Calculated properties

Task: estimate the DFT (PBEsol) result for the (11-20) HfZrN2 surface (space group P-6m2, #187) (4.7 Å film).
Answer: density of states within about 0.2 eV of the Fermi energy 0.659 states/eV per atom

Task: estimate the HSEsol result for the (100) SrCuNiP2 surface (space group I-4m2, #119) (8.0 Å film).
Answer: calculated band gap 0.00 eV

Q: What does rMS-RPBEl give for MgCd3HgTe5 (space group Cm, #8)?
A: The direction-averaged hole mass m_h (harmonic mean) is 0.187 m₀.

Q: What does hybrid DFT (HSE06) give for the (11-20) surface of Nb2V2CN3 (space group P3m1) (5.8 Å film)?
A: The calculated band gap is 0.00 eV.